Calculated properties

Measurements on unstrained ZnTe (F-43m) find a = 6.088 Å. Measurements on unstrained ZnTe (cubic, F-43m) find a density of 5.636 g/cm³ (single crystal, 298 K). According to DFT-PBEsol, zincblende ZnTe (+2% [111] uniaxial strain) has a lattice constant a of 6.090 Å, a density of 5.676 g/cm³, a mean distance to the nearest neighbour of 2.633 Å, a shortest distance from Te to its first shell of neighbours of 2.633 Å and a longest distance from Te to its first shell of neighbours of 2.652 Å.
When Cd (hcp, P63/mmc) at ambient pressure is measured, a = 2.97, c = 5.61 Å (298 K) and the density is 8.64 g/cm³ (293 K). At the DFT (r2SCAN) level, hcp Cd in P63/mmc, No. 194 (under 3 GPa pressure) shows a lattice constant a of 2.933 Å, a lattice constant c of 5.610 Å, a density of 8.935 g/cm³, a mean distance to the nearest neighbour of 2.933 Å, a shortest distance from Cd to its first shell of neighbours of 2.933 Å and a longest distance from Cd to its first shell of neighbours of 3.276 Å.
When unstrained ZnS (hexagonal, P63mc) is measured, a = 3.822, c = 6.259 Å. When unstrained ZnS (wurtzite 2H, P63mc) is measured, the density is 4.09 g/cm³ (X-ray density). According to DFT-PBEsol, hexagonal ZnS (+1% [0001] uniaxial strain) has a lattice constant a of 3.769 Å, a lattice constant c of 6.264 Å, a density of 4.199 g/cm³, a mean distance to the nearest neighbour of 2.319 Å, a shortest distance from Zn to its first shell of neighbours of 2.319 Å and a longest distance from Zn to its first shell of neighbours of 2.330 Å.
At the DFT-PBEsol level, TiSiC2 in R3m (+1% biaxial strain in the (0001) plane) shows a lattice constant a of 3.205 Å, a lattice constant c of 15.92 Å, a density of 3.517 g/cm³, a mean distance to the nearest neighbour of 1.936 Å, a shortest distance from C to its first shell of neighbours of 1.903 Å and a longest distance from C to its first shell of neighbours of 2.066 Å.